Simulation summary

Compound, Functional, Remark, Hopping rate per path in the second easiest direction at 25 °C [s⁻¹], Hopping rate per path in the second easiest direction at 100 °C [s⁻¹], Hopping rate per path in the second easiest direction at 250 °C [s⁻¹], Hopping rate per path in the second easiest direction at 400 °C [s⁻¹]
one B adatom on a bare (010)-oriented NiSi surface (Pnma cell with its shortest axis along b), transition-state theory on r2SCAN+rVV10, "this method missed its lab check on barriers; it lies within the top layers, so is no ordinary adatom; probably depends on the cell's size; the thin slab distorts; the surface is metastable, as it has a lower form; the prefactor is assumed, and may be tenfold off", 5.6e-09, 0.00011, 8.1, 4200
isolated Au adatom on Ag(110), transition-state theory on RPBE with r2SCAN+rVV10's prefactor, the same calculation in r2SCAN+rVV10 missed its lab check on barriers, 2.3, 580, 310000, 1e+07
V adatom on bare GaN(101̄0), transition-state theory on PBEsol with r2SCAN+rVV10's prefactor, "the same calculation in r2SCAN+rVV10 missed its lab check on barriers; the adatom is metastable, as it's lower once it enters or rearranges the surface; assumes that the spin changes freely along the path; functionals disagree on its spin", 2e-30, 8.7e-22, 6.1e-12, 1.8e-06
isolated Al adatom on Cu(110), transition-state theory on r2SCAN+rVV10, this method missed its lab check on barriers, 4.2e-07, 0.0030, 74, 20000